Simulation summary

Crystal & Symmetry & Functional & Remark & Calculated band-gap energy [eV] \\
\hline
ScMnGe & Pnma & HSE06 hybrid DFT & not the ground state & 0.0 \\